| Crystal | System | Method | Electron affinity [eV] |
|---|---|---|---|
| MoS2 | sheet, +1.6% uniaxial strain in its plane, at right angles to a shortest lattice vector | GGA-PBE | 4.40 |